Simulation summary

When Si-II is calculated with GGA-PBE (remark: doubtful: it includes the strain energy of another functional's geometry), the ΔE relative to the 2H diamond structure is 277.6 meV per atom.